With r2SCAN meta-GGA, we obtain for dhcp gold a phonon energy ħω below which 50% of the resistivity ρ(77 K) arises of 8.2 meV. With PBEsol with spin–orbit coupling, we obtain for YSn2 (Cmcm) a phonon energy ħω below which 50% of the resistivity ρ(77 K) arises of 11 meV. With r2SCAN meta-GGA, we obtain for Zr4C2SbSe (P-6m2) a phonon energy ħω below which 50% of the resistivity ρ(77 K) arises of 13 meV. Calculations on filled skutterudite SrPt4Ge12 with r2SCAN meta-GGA yield a phonon energy ħω below which 50% of the resistivity ρ(77 K) arises of 9.3 meV.